Within r2SCAN+rVV10, Cs2RbCl3 [P-3m1] is found to have a computed energy gap of 5.96 eV.